Calculated properties

r2SCAN on HSE06 geometries gives iridium at the aluminum position (IrAl) in alpha-Al2O3 (charge -2, spin 1, about C3 symmetry, nucleus: Ir with 6 O at 2.13 to 2.32 Å, part of the defect and with the most spin) (remark: transition-metal guests' couplings missed their lab check; this charge is never the stable one; the orbital term is left out, and may be large; the isotropic part lacks core polarization; in a test radical the isotropic part was over 25% off the all-electron value) an anisotropic ¹⁹³Ir hyperfine constant b (A∥ = a + 2b) of -2.29 MHz.